First-principles data

DFT (r2SCAN) gives SrMg4 [No. 87] an ε2^inter(0.5 eV) of 50, an ε2^inter(0.75 eV) of 62, an ε2^inter(1 eV) of 66, an ε2^inter(1.25 eV) of 45, an ε2^inter(1.5 eV) of 32 and an ε2^inter(2 eV) of 11. r2SCAN+rVV10 predicts that C4H20N4O6P2Zn [No. 14] has a C 2p orbital occupancy per atom of 3.1, a centroid of the occupied C 2p PDOS (E_VBM = 0) of -5.60 eV, a P 3p orbital occupancy per atom of 1.4, a centroid of the occupied P 3p PDOS (E_VBM = 0) of -5.37 eV, an O 2p orbital occupancy per atom of 5.0 and a centroid of the occupied O 2p PDOS (E_VBM = 0) of -3.56 eV. hybrid DFT (HSE06) predicts that CaCoB14 [No. 74] has a theoretical direct band gap of 1.69 eV. DFT (r2SCAN) predicts that LaIr2Sn2 [No. 129] has an Ir–Sn nearest-neighbor distance of 2.59 angstrom and a La–Ir nearest-neighbor distance of 3.42 angstrom.